| Compound | Symmetry | Theory | Shortest Rh–Zn bond length [angstrom] | Smallest rhodium–rhodium separation d_min [angstrom] |
|---|---|---|---|---|
| Rh5Zn intermetallic | P4/mmm, #123 | r2SCAN meta-GGA | 2.65 | 2.67 |